DFT results

When the reaction Ru(chd)(CO)3* → Ru(cyclo[CH2CHCHCHCHCH])(CO)3* + H* on Ru(0001) precovered with 7.5 CO per nm² (1.59 nm² cell, chd: 1,3-cyclohexadiene) is calculated with r2SCAN+rVV10//rev-vdW-DF2 (remark: this method puts whole depositions too far uphill), the reaction energy for separately adsorbed reactants and products is 0.18 eV.